DFT results

crystal  space group  method  vF,rms [×10⁶ m/s]  logarithmic average phonon frequency ω_log [meV]  Allen–Dynes root-mean-square phonon frequency ω2 [meV]  EPC constant λ × second moment of the phonon energy ⟨ω²⟩ [meV²]  phonon energy at 50% of the integrated e-ph coupling strength λ [meV]  high-energy cut-off of the phonon spectrum [meV]
Ag  Fm-3m  r²SCAN  1.49  12  14  26  13  21
TbCuSb2  P4/nmm  r²SCAN  0.87  9.4  12  63  11  22
Y3AlC3  Pmma  r²SCAN  0.50  27  43  630  26  190
fluorite-type PtAl2  Fm-3m  PBEsol + spin-orbit coupling  0.97  16  24  230  13  41
YMgAg  P-62m  r²SCAN  0.40  11  14  85  12  32
ScNi4Sn  F-43m  PBEsol + spin-orbit coupling  0.25  13  18  120  11  44
Heusler Au2HfIn  -  r²SCAN  0.94  6.8  8.5  34  6.1  19
ThCo  Cmcm  PBEsol + spin-orbit coupling  0.52  10  13  66  11  23
CaSn3  Pm-3m  PBEsol + spin-orbit coupling  0.89  9.6  11  55  9.9  23
LaPdHg  P-62m  PBEsol + spin-orbit coupling  0.36  9.1  11  51  9.9  19
bcc tungsten  -  r²SCAN  0.97  19  20  110  20  28
BaCuIn2Sn  I4mm  PBEsol + spin-orbit coupling  0.73  9.7  12  56  10  23